{"compound": "gaseous Ir(acac)3", "system": "name: tris(acetylacetonato)iridium", "method": "B2GP-PLYP-D3(BJ)//ωB97X-D3(BJ)", "remark": "not checked against measurements; the ion is at best metastable", "adiabatic electron affinity Eea [eV]": -0.15, "anion vertical detachment energy [eV]": 0.14}